4H-carborundum, nitrogen at the carbon position neighboring titanium at the silicon position, 4H polytype, charge 0, spin 1/2, on the hexagonal site of C and the quasi-cubic site of Si, about Cs symmetry, nucleus: Si with 1 N at 1.83 Å and 3 C at 1.86 to 1.89 Å, 3.0 Å from the atom with the most spin by DD-PBE0 on HSE06 geometries (remark: the isotropic part lacks core polarization) => ²⁹Si Fermi contact term -25.4 MHz, ²⁹Si anisotropic hyperfine parameter b (with A∥ = a + 2b) -0.41 MHz
zircon (ZrSiO₄), fluorine at the oxygen position neighboring hydrogen at an interstitial site, charge -1, spin 1/2, about C1 symmetry, nucleus: Si with 1 H at 1.46 Å, 3 O at 1.65 to 1.68 Å and 1 F at 1.96 Å, 3.63 Å from the atom with the most spin by r²SCAN on HSE06 geometries (remark: the isotropic part lacks core polarization) => ²⁹Si Fermi contact term -74.0 MHz, ²⁹Si anisotropic hyperfine parameter b (with A∥ = a + 2b) -1.95 MHz
diamond cubic elemental silicon (space group Fd3̄m), substitutional tungsten, charge -1, spin 1/2, about D2d symmetry, nucleus: Si with 4 Si at 2.36 Å, 6.66 Å from the atom with the most spin, mean of 8 alike by DD-PBE0 on HSE06 geometries (remark: the isotropic part lacks core polarization) => ²⁹Si Fermi contact term 1.71 MHz, ²⁹Si anisotropic hyperfine parameter b (with A∥ = a + 2b) 0.04 MHz